crystal, case, method, remark, isotropic ¹¹⁵In hyperfine coupling a [MHz], axial ¹¹⁵In hyperfine coupling b (A∥ = a + 2b) [MHz]
bixbyite diindium trioxide, "Mo–Mg complex (Mo(In)–Mg(In)), charge +1, spin 1/2, on the In site with 6 O at a mean 2.18 Å and the In site with 6 O at a mean 2.19 Å, about C1 symmetry, nucleus: In with 6 O at 2.12 to 2.27 Å, 3.4 Å from the atom with the most spin", r²SCAN on HSE06 geometries, the isotropic part lacks core polarization, 266, 4.96